[rev-vdW-DF2] hydroxylated monoclinic HfO2(001), with 7.6 bridging OH per nm², band of the Hf-Cl stretch of Cl bonded to two Hf (one mode per cell) at the reacting site after the step O-H* + HfCl4 → O-HfCl3* + HCl, 1.1 nm² cell (remark: the product may have lower forms): ⟨d⟩ of the stretching bonds = 2.433 Å